Simulation summary

Crystal & Symmetry & Functional & Formation enthalpy [eV per atom] \\
\hline
Sc$_{3}$Ir$_{2}$PdAl$_{3}$ & P$\bar{6}$2m, #189 & DFT-r2SCAN & -0.95 \\
La$_{2}$MgIn$_{2}$ & C2/m, #12 & DFT-r2SCAN & -0.55 \\
BaRhAgGe & P4/nmm, #129 & DFT-r2SCAN & -0.56 \\
CsBiCuBr$_{6}$ & P1, #1 & r2SCAN+U+rVV10 & -0.96 \\
NbOIBrCl & C2, #5 & r2SCAN+rVV10 & -1.58 \\
Ni6Al3Si & P21/m & DFT-r2SCAN & -0.54 \\
Mo2NiPd8 & C2/m & DFT-r2SCAN & -0.03 \\
Fe$_{7}$Ni$_{5}$P$_{4}$ & P1, #1 & DFT-r2SCAN & -0.34 \\